{"compound": "orthorhombic titanium tin sulfide TiSnS3", "space_group": "Pnma, orthorhombic", "system": "n-type carriers", "method": "HSE06 + spin-orbit coupling", "highest power factor over relaxation time (300 K) [×10¹⁰ W/(m K² s)]": 14, "highest power factor over relaxation time (600 K) [×10¹⁰ W/(m K² s)]": 31, "highest power factor over relaxation time (900 K) [×10¹⁰ W/(m K² s)]": 48}
{"compound": "Zr3TiO8", "space_group": "I-42m", "system": "holes", "method": "r²SCAN + spin-orbit coupling", "highest power factor over relaxation time (300 K) [×10¹⁰ W/(m K² s)]": 27, "highest power factor over relaxation time (600 K) [×10¹⁰ W/(m K² s)]": 47, "highest power factor over relaxation time (900 K) [×10¹⁰ W/(m K² s)]": 50}
{"compound": "monoclinic bismuth copper oxide BiCuO2", "space_group": "P2_1/m, monoclinic", "system": "n-type carriers", "method": "r²SCAN + spin-orbit coupling", "remark": "The undoped crystal's own electrons and holes change the coefficient by 10 μV/K or more up to 10¹⁸ per cm³ at 900 K, and the second set's often at heavier doping and lower temperature too. Those values hang on the gap, and on giving electrons and holes the same relaxation time. r2SCAN usually makes a gap too narrow. HSE06 gives these bands a gap of 1.75 eV", "highest power factor over relaxation time (300 K) [×10¹⁰ W/(m K² s)]": 4.3, "highest power factor over relaxation time (600 K) [×10¹⁰ W/(m K² s)]": 15, "highest power factor over relaxation time (900 K) [×10¹⁰ W/(m K² s)]": 29}
{"compound": "cubic calcium lutetium oxide CaLu2O4", "space_group": "Fd-3m, cubic", "system": "n-type carriers", "method": "r²SCAN + spin-orbit coupling", "highest power factor over relaxation time (with a coefficient of at least 100 microvolt per K, 300 K) [×10¹⁰ W/(m K² s)]": 2.6, "highest power factor over relaxation time (with a coefficient of at least 100 microvolt per K, 600 K) [×10¹⁰ W/(m K² s)]": 7.3, "highest power factor over relaxation time (with a coefficient of at least 100 microvolt per K, 900 K) [×10¹⁰ W/(m K² s)]": 17}
{"compound": "tetragonal zinc indium aluminum selenide ZnInAlSe4", "space_group": "I-4, tetragonal", "system": "n-type carriers", "method": "HSE06 + spin-orbit coupling", "highest power factor over relaxation time (with a coefficient of at least 100 microvolt per K, 300 K) [×10¹⁰ W/(m K² s)]": 1.7, "highest power factor over relaxation time (with a coefficient of at least 100 microvolt per K, 600 K) [×10¹⁰ W/(m K² s)]": 4.8, "highest power factor over relaxation time (with a coefficient of at least 100 microvolt per K, 900 K) [×10¹⁰ W/(m K² s)]": 15}
{"compound": "cubic cesium aluminum oxide CsAlO2", "space_group": "Fd-3m, cubic", "system": "n-type carriers", "method": "HSE06 + spin-orbit coupling", "highest power factor over relaxation time (with a coefficient of at least 100 microvolt per K, 300 K) [×10¹⁰ W/(m K² s)]": 2.4, "highest power factor over relaxation time (with a coefficient of at least 100 microvolt per K, 600 K) [×10¹⁰ W/(m K² s)]": 39}
{"compound": "Hg2ZnO3", "space_group": "Cmc21", "system": "holes", "method": "r²SCAN + spin-orbit coupling", "remark": "The undoped crystal's own electrons and holes change the coefficient by 10 μV/K or more up to 10²⁰ per cm³ at 300 K, up to 10²⁰ at 600 K and up to 10²¹ at 900 K, and the second set's often at heavier doping and lower temperature too. Those values, of which some even have their sign reversed, hang on the gap, and on giving electrons and holes the same relaxation time. r2SCAN usually makes a gap too narrow. HSE06 gives these bands a gap of 0.08 eV", "highest power factor over relaxation time (with a coefficient of at least 100 microvolt per K, 300 K) [×10¹⁰ W/(m K² s)]": 7.0}
{"compound": "defect chalcopyrite HgGa2Se4", "space_group": "I-4, tetragonal", "system": "hole-type charge carriers", "method": "r²SCAN + spin-orbit coupling", "highest power factor over relaxation time (300 K) [×10¹⁰ W/(m K² s)]": 10, "highest power factor over relaxation time (600 K) [×10¹⁰ W/(m K² s)]": 31, "highest power factor over relaxation time (900 K) [×10¹⁰ W/(m K² s)]": 48}
{"compound": "tetragonal NdOBr", "space_group": "P4/nmm, tetragonal", "system": "n-type carriers", "method": "r²SCAN + spin-orbit coupling", "highest power factor over relaxation time (300 K) [×10¹⁰ W/(m K² s)]": 28, "highest power factor over relaxation time (600 K) [×10¹⁰ W/(m K² s)]": 69, "highest power factor over relaxation time (900 K) [×10¹⁰ W/(m K² s)]": 94}
{"compound": "Ge3SeS2", "space_group": "P21/m", "system": "electrons", "method": "HSE06 + spin-orbit coupling", "highest power factor over relaxation time (with a coefficient of at least 100 microvolt per K, 300 K) [×10¹⁰ W/(m K² s)]": 5.9, "highest power factor over relaxation time (with a coefficient of at least 100 microvolt per K, 600 K) [×10¹⁰ W/(m K² s)]": 52}
{"compound": "CaIrO3-type MgSiO3", "system": "n-type carriers", "method": "r²SCAN + spin-orbit coupling", "highest power factor over relaxation time (300 K) [×10¹⁰ W/(m K² s)]": 2.7, "highest power factor over relaxation time (600 K) [×10¹⁰ W/(m K² s)]": 7.5, "highest power factor over relaxation time (900 K) [×10¹⁰ W/(m K² s)]": 13}
{"compound": "tetragonal SrHCl", "space_group": "P4/nmm, tetragonal", "system": "n-type carriers", "method": "r²SCAN + spin-orbit coupling", "highest power factor over relaxation time (300 K) [×10¹⁰ W/(m K² s)]": 3.2, "highest power factor over relaxation time (600 K) [×10¹⁰ W/(m K² s)]": 8.9, "highest power factor over relaxation time (900 K) [×10¹⁰ W/(m K² s)]": 16}
{"compound": "tetragonal ordered GaSb0.5P0.5", "space_group": "P-4m2, tetragonal", "system": "hole-type charge carriers", "method": "HSE06 + spin-orbit coupling", "highest power factor over relaxation time (with a coefficient of at least 100 microvolt per K, 300 K) [×10¹⁰ W/(m K² s)]": 3.1, "highest power factor over relaxation time (with a coefficient of at least 100 microvolt per K, 600 K) [×10¹⁰ W/(m K² s)]": 19, "highest power factor over relaxation time (with a coefficient of at least 100 microvolt per K, 900 K) [×10¹⁰ W/(m K² s)]": 45}
{"compound": "tetragonal ordered CuIn0.5Ga0.5Se2", "space_group": "I-4, tetragonal", "system": "hole-type charge carriers", "method": "HSE06 + spin-orbit coupling", "highest power factor over relaxation time (with a coefficient of at least 100 microvolt per K, 300 K) [×10¹⁰ W/(m K² s)]": 8.4}
{"compound": "HgCdS2", "space_group": "Pna21", "system": "holes", "method": "r²SCAN + spin-orbit coupling", "remark": "The undoped crystal's own electrons and holes change the coefficient by 10 μV/K or more up to 10¹⁹ per cm³ at 900 K, and the second set's often at heavier doping and lower temperature too. Those values hang on the gap, and on giving electrons and holes the same relaxation time. r2SCAN usually makes a gap too narrow. HSE06 gives these bands a gap of 1.33 eV", "highest power factor over relaxation time (300 K) [×10¹⁰ W/(m K² s)]": 9.7, "highest power factor over relaxation time (600 K) [×10¹⁰ W/(m K² s)]": 29, "highest power factor over relaxation time (900 K) [×10¹⁰ W/(m K² s)]": 46}
{"compound": "alpha-SrUO4", "system": "n-type carriers", "method": "HSE06 + spin-orbit coupling", "remark": "The electrons are so heavy that they may hop rather than move in bands, which the calculation assumes", "highest power factor over relaxation time (300 K) [×10¹⁰ W/(m K² s)]": 19, "highest power factor over relaxation time (600 K) [×10¹⁰ W/(m K² s)]": 19, "highest power factor over relaxation time (900 K) [×10¹⁰ W/(m K² s)]": 16}
{"compound": "Ba2AgCuS2F2", "space_group": "P-4m2", "system": "holes", "method": "r²SCAN + spin-orbit coupling", "highest power factor over relaxation time (300 K) [×10¹⁰ W/(m K² s)]": 13, "highest power factor over relaxation time (600 K) [×10¹⁰ W/(m K² s)]": 23, "highest power factor over relaxation time (900 K) [×10¹⁰ W/(m K² s)]": 29}
{"compound": "3R-ZrCl2", "space_group": "R3m", "system": "electrons", "method": "HSE06 + spin-orbit coupling", "highest power factor over relaxation time (300 K) [×10¹⁰ W/(m K² s)]": 21, "highest power factor over relaxation time (600 K) [×10¹⁰ W/(m K² s)]": 47, "highest power factor over relaxation time (900 K) [×10¹⁰ W/(m K² s)]": 70}
{"compound": "orthorhombic lanthanum platinum oxide La2PtO4", "space_group": "Cmce, orthorhombic", "system": "n-type carriers", "method": "HSE06 + spin-orbit coupling", "highest power factor over relaxation time (300 K) [×10¹⁰ W/(m K² s)]": 9.3, "highest power factor over relaxation time (600 K) [×10¹⁰ W/(m K² s)]": 18, "highest power factor over relaxation time (900 K) [×10¹⁰ W/(m K² s)]": 27}
{"compound": "Ba3SeS2", "space_group": "P-3m1", "system": "holes", "method": "r²SCAN + spin-orbit coupling", "highest power factor over relaxation time (with a coefficient of at least 100 microvolt per K, 300 K) [×10¹⁰ W/(m K² s)]": 17}
{"compound": "pyrochlore La2Sn2O7", "system": "hole-type charge carriers", "method": "r²SCAN + spin-orbit coupling", "highest power factor over relaxation time (300 K) [×10¹⁰ W/(m K² s)]": 18, "highest power factor over relaxation time (600 K) [×10¹⁰ W/(m K² s)]": 33, "highest power factor over relaxation time (900 K) [×10¹⁰ W/(m K² s)]": 38}
{"compound": "tetragonal Sr5OS4", "space_group": "I4, tetragonal", "system": "hole-type charge carriers", "method": "r²SCAN + spin-orbit coupling", "highest power factor over relaxation time (with a coefficient of at least 100 microvolt per K, 300 K) [×10¹⁰ W/(m K² s)]": 11}
{"compound": "rhombohedral sodium strontium bismuth oxide NaSr3BiO6", "space_group": "R-3c, rhombohedral", "system": "n-type carriers", "method": "r²SCAN + spin-orbit coupling", "highest power factor over relaxation time (300 K) [×10¹⁰ W/(m K² s)]": 2.8, "highest power factor over relaxation time (600 K) [×10¹⁰ W/(m K² s)]": 7.4, "highest power factor over relaxation time (900 K) [×10¹⁰ W/(m K² s)]": 13}
{"compound": "tetragonal ordered Mg0.5Cd0.5GeAs2", "space_group": "I-4, tetragonal", "system": "hole-type charge carriers", "method": "HSE06 + spin-orbit coupling", "highest power factor over relaxation time (300 K) [×10¹⁰ W/(m K² s)]": 7.6, "highest power factor over relaxation time (600 K) [×10¹⁰ W/(m K² s)]": 26, "highest power factor over relaxation time (900 K) [×10¹⁰ W/(m K² s)]": 48}